Calculated properties

Formula  Space group  Case  Functional  Result
MoTeSe  No. 164  -  r²SCAN+D4, from the elastic constants  longitudinal sound speed of a polycrystal 3.37 km/s; shear sound speed of a polycrystal 2.04 km/s; Debye temperature from the elastic constants 215 K
LiGe2N3  No. 36  temperature: 300, mass of: Li, mass: 40.0  Boltzmann equation in r²SCAN, with Li's mass set to 40  mean lattice thermal conductivity at 300 K by the Boltzmann equation in r2SCAN, with one element's mass changed 34.01 W/(m K); lattice thermal conductivity in its best direction at 300 K by the Boltzmann equation in r2SCAN, with one element's mass changed 40.65 W/(m K); lattice thermal conductivity in its worst direction at 300 K by the Boltzmann equation in r2SCAN, with one element's mass changed 27.76 W/(m K); ratio of the best direction's lattice thermal conductivity to the worst's at 300 K by the Boltzmann equation in r2SCAN, with one element's mass changed 1.46; mean lattice thermal conductivity with one isotope of each element at 300 K by the Boltzmann equation in r2SCAN, with one element's mass changed 36.13 W/(m K); mean width of the phonons, as a share of their frequency, at 300 K by the Boltzmann equation in r2SCAN, with one element's mass changed 0.92 %
InCuPr  No. 189  -  r²SCAN+rVV10  bulk modulus 76 GPa
Zr3Ca2O8  No. 12  -  DFT-r2SCAN  electronic permittivity 3.73; lowest optical vibration at Γ 109 cm⁻¹; highest vibration at Γ, with the longitudinal shift 687 cm⁻¹
corundum-type Ta2Mg4O9  -  temperature: 300  Boltzmann equation in the hybrid HSE06  mean lattice thermal conductivity at 300 K by the Boltzmann equation in HSE06 7.22 W/(m K); lattice thermal conductivity in its worst direction at 300 K by the Boltzmann equation in HSE06 6.86 W/(m K); ratio of the best direction's lattice thermal conductivity to the worst's at 300 K by the Boltzmann equation in HSE06 1.16; mean width of the phonons, as a share of their frequency, at 300 K by the Boltzmann equation in HSE06 1.73 %; share of the lattice thermal conductivity that is tunnelling between modes at 300 K by the Boltzmann equation in HSE06 7.64 %
body-centered cubic vanadium  -  -  DFT-r2SCAN  energy of formation 0.00 eV per atom
BaSiP2  C2/c  temperature: 600, bands: hse06, carriers: holes, doping: 19  AMSET (r²SCAN's bands fitted to HSE06's, with spin-orbit coupling)  mobility of holes at 600 K by AMSET 1 cm²/(V s); mobility of holes at 600 K by AMSET along the second-best axis 2 cm²/(V s); share of polar phonons in the pure crystal's scattering of holes at 600 K 98 %; rate at which polar phonons scatter holes in the pure crystal at 600 K 521.1 per ps; mobility with 10¹⁹ holes per cm³ at 600 K by AMSET 2 cm²/(V s); conductivity with 10¹⁹ holes per cm³ at 600 K by AMSET 3 S/cm
GaGeTe  R-3m  -  r²SCAN+rVV10  lowest optical vibration at Γ 42 cm⁻¹; highest vibration at Γ, with the longitudinal shift 297 cm⁻¹; static permittivity across the layers 8.79